With r²SCAN, we obtain for Fe2Al3 (space group P-3m1, No. 164) (cell parameters taken from Fe2Ga3) (remark: without LO-TO splitting) a highest phonon wavenumber at q = 0 (without LO–TO splitting) of 401 1/cm. With optB88-vdW+SOC, we obtain for WPtNi (space group P4/nmm, No. 129) a total magnetic moment per atom of 0.17 μB/atom. With PBEsol, we obtain for Mg2Sc6BO (space group Fm-3m, No. 225) a formation energy per atom of -0.71 eV atom⁻¹. Calculations on NbSbP2O10 (space group P4mm, No. 99) ((001)-plane biaxial strain: +1.6%, cell clamped out of plane) with r²SCAN (remark: without LO-TO splitting) yield a highest phonon wavenumber at q = 0 (without LO–TO splitting) of 1128 1/cm. With PBEsol, we obtain for YAgAl (space group P-6m2, No. 187) an average DOS within approximately ±0.4 eV of the Fermi level of 0.635 states/eV per atom, a G_H of 44.28 GPa, a Young's modulus (Voigt–Reuss–Hill average) of 112.5 GPa, a second-order elastic constant C11 of 162.9 GPa, a second-order elastic constant C12 of 59.57 GPa and a second-order elastic constant C13 of 52.54 GPa. Calculations on AlN (space group F-43m) (-1% biaxial strain in the (001) plane) with PBEsol yield a computed band gap of 3.12 eV. As measured, unstrained AlN (zincblende, F-43m) has a band gap of 5.4 eV (indirect). With HSE06, we obtain for CuAgCoBr4 (space group I-4) (remark: without LO-TO splitting) a highest phonon wavenumber at q = 0 (without LO–TO splitting) of 232 1/cm. Calculations on MnV2S6 (space group C2/m, No. 12) with rev-vdW-DF2 yield an average DOS within approximately ±0.2 eV of the Fermi level of 0.411 states/eV per atom, an electron spin polarization in an energy window around E_F of -36.06 % and a largest atomic spin magnetic moment of 1.716 μB. Calculations on Rb2LiSbCl6 (space group Fm-3m, No. 225) with PBEsol yield an atomic volume of 27.2 Å^3/atom. Calculations on K2HfF4BrCl (space group Cm, No. 8) (at a pressure of 3 GPa) with r²SCAN yield a cell length a of 11.79 Å, a unit-cell parameter b of 6.013 Å, a lattice parameter c of 4.845 Å, a mass density of 4.343 g/cm3, a mean nearest-neighbor separation of 2.260 Å and a shortest K–neighbor distance in the first coordination shell of 2.661 Å. Calculations on GaAl2P2Sb (space group I-4m2) (+2% biaxial strain in the (001) plane) with HLE17 yield a computed band gap of 1.60 eV. With PBEsol, we obtain for Co3Si (space group P63/mmc, No. 194) (+2.4% strain applied along the [0001] axis) (remark: without LO-TO splitting) a highest phonon wavenumber at q = 0 (without LO–TO splitting) of 359 1/cm. Calculations on KHgBiBr3Cl3 (space group P1, No. 1) with AM05 yield a formation energy per atom of -1.10 eV atom⁻¹. With HSE06, we obtain for SrCu2Al (space group C2/m, No. 12) a largest normal-mode wavenumber at the simulation cell's Brillouin-zone center of 305.1 1/cm. With PBEsol, we obtain for A15 V3Au (space group Pm-3n) (+2.4% biaxial strain in the (001) plane, other dimensions held) (remark: doubtful: the average over energy may be far from the value at the Fermi level itself, and can even change the other way) an average DOS within approximately ±0.2 eV of the Fermi level of 1.820 states/eV per atom. With PBEsol, we obtain for ScCu4In (space group F-43m, No. 216) (+0.8% strain applied along the [001] axis) an atomic volume of 14.2 Å^3/atom. With PET-MAD-S 1.6 (machine-learned potential), we obtain for CaHe2TiF6 (space group Fm-3m, No. 225) a G_H of 25.83 GPa, a Young's modulus (Voigt–Reuss–Hill average) of 67.14 GPa, a second-order elastic constant C11 of 147.8 GPa, a second-order elastic constant C12 of 9.93 GPa, a second-order elastic constant C44 of 11.47 GPa and a Poisson's ratio from the Hill-averaged bulk and shear moduli of 0.300. With PET-OMAD-S (machine-learned potential), we obtain for Nb2Ag (space group I4/mmm, No. 139) a lowest optical-branch frequency at the BZ center (negative for an imaginary mode) of 109.3 1/cm. Calculations on TiOsGa2 (space group F-43m, No. 216) with SevenNet-l3i5 (machine-learned potential) (remark: without LO-TO splitting) yield a highest phonon wavenumber at q = 0 (without LO–TO splitting) of 228 1/cm. Calculations on LaTi2Al4 (space group I4/mmm) with PBEsol+DMFT yield a largest local d moment surviving at long times in the paramagnet of 0.360 μB, a largest instantaneous d-electron local moment of 1.681 μB and a m*/m_band of 1.191. With PBEsol, we obtain for CaGeF6 (space group Fm-3m, No. 225) a bulk modulus K of 63 GPa. Calculations on Hf3S2Se2Te2 (space group P3m1, No. 156) (under biaxial strain of -2.25% in the (0001) plane) with r2SCAN+D3(BJ) yield an atomic volume of 25.1 Å^3/atom. Calculations on Cs4Cu3Ag (space group Pmm2, No. 25) (under biaxial strain of +2% in the (001) plane) with r²SCAN (remark: doubtful) yield a strain-induced change in total energy of 1.964 meV per atom. With PET-MAD-S 1.6 (machine-learned potential), we obtain for W2TiSiC4 (space group P3m1, No. 156) an atomic volume of 12.2 Å^3/atom.